Calculated properties

We ran transition-state theory on r2SCAN+rVV10 on the reaction Hf(OtBu)4 → Hf(OtBu)3* + OtBu* (Hf(OtBu)4 = tetrakis(tert-butoxo)hafnium) at a full inhibitor layer of trimethoxy(propyl)silane (bound by Si(nPr)(OMe)3 → SiC5H13O2* + CH2O* + ½ H2; 2.0 per nm²) on clean tungsten (110) surface (surface cell area 1.48 nm², p = 10 Pa) (remark: not checked against measurements; from a constrained structure, not a true saddle; the final products' energy is unknown; the inhibitors move aside, over an unknown barrier; with estimated vibrations) and found that its log10 of the net rate per site in s⁻¹ at 150 °C, ignoring competing reactions is -48.3, its log10 of the net rate per site in s⁻¹ at 250 °C, ignoring competing reactions is -40.5 and its log10 of the net rate per site in s⁻¹ at 350 °C, ignoring competing reactions is -35.2.

When gaseous WO2(NEtMe)2 (name: bis(ethylmethylamido)dioxotungsten) is calculated with PBE0-D3(BJ)//ωB97X-D3(BJ) (remark: not checked against measurements), the ionisation energy (vertical) is 8.02 eV, the adiabatic ionization energy is 7.86 eV, the adiabatic electron affinity E_ea is 0.45 eV and the vertical detachment energy (VDE) of the anion is 1.47 eV.

When B on Si's site next to In on Si's site in diamond cubic Si in Fd-3m (charge -1, spin 1/2, about C3v symmetry, nucleus: Si with 4 Si at 2.36 to 2.39 Å, 3.54 Å from the atom with the most spin, mean of 3 alike) is calculated with PBEsol on HSE06 geometries (remark: the isotropic part lacks core polarization), the A_iso(²⁹Si) is -24.2 MHz and the silicon-29 dipolar hyperfine coupling constant (A∥ − A_iso)/2 is -5.39 MHz.

We ran DFT (r2SCAN) on an unsupported nanowire of diameter 1.84 nm with its axis along [100], made of RuAl in Pm-3m (60 atoms/cell, cell formula Al30Ru30) (remark: not checked against measurements; magnetic here, unlike the bulk, perhaps spuriously) and found that its E − E_bulk per atom at 0 K is 0.475 eV/atom and its energy relative to bulk, normalised to the nominal surface area (T = 0 K) is 2.64 J/m2.

We ran transition-state theory on r2SCAN+rVV10 on the reaction Si(nPr)Cl3 → SiC3H7* + Cl* + Cl* + Cl* (Si(nPr)Cl3 = trichloro(propyl)silane) on bare Ru(0001) (1.01 nm² cell, gas at 10 Pa) (remark: this method missed its lab check on sticking probabilities; with estimated vibrations) and found that its log10 of the net rate per site in s⁻¹ at 150 °C, ignoring competing reactions is 3.8, its log10 of the net rate per site in s⁻¹ at 250 °C, ignoring competing reactions is 3.1, its log10 of the net rate per site in s⁻¹ at 350 °C, ignoring competing reactions is 2.5 and its log10 of the net rate per site in s⁻¹ at 450 °C, ignoring competing reactions is 2.0.

When the band of the wag of NH2 bonded to Hf and Si (the lower in wavenumber of 2 such; one mode per cell) at the reacting site after the step N-H* + HfCl4 → N-HfCl3* + HCl on α-cristobalite SiO2(101) surface with 4.9 NH2/nm² (A_cell = 1.6 nm²) is calculated with r2SCAN+rVV10 (remark: not checked against measurements; one of several forms of this termination; the product may have lower forms), the infrared intensity per cell for polarization perpendicular to the surface is 11 km/mol.

When AlCl3/NiO(100), clean surface (associative (non-dissociative) adsorption at 0.73 nm⁻²) is calculated with r2SCAN+rVV10 (remark: no Hubbard U), the E_def(surface) is 0.55 eV, the adsorbate preparation energy is 0.76 eV, the interaction energy of the deformed adsorbate and surface is -4.40 eV, the non-local dispersion part of the adsorption energy is -0.47 eV, the ΔZPE_ads is 0.04 eV and the maximum adsorbate vibrational wavenumber (harmonic approximation) is 683 cm^-1.

When a single S interstitial in the interior of a freestanding, 4% biaxially tensile-strained 2H-MoS2 monolayer is calculated with r2SCAN+rVV10 + SOC (remark: the same atoms are lower as another defect; such values missed their lab check), the (+/0) CTL above the VBM is -0.04 eV, the (+/0) CTL below the CBM is 0.91 eV, the defect level ε(+1/0) with respect to the vacuum level is -5.94 eV, the (0/−) CTL above the VBM is 1.30 eV, the (0/−) CTL below the CBM is -0.43 eV and the defect level ε(0/-1) with respect to the vacuum level is -4.60 eV.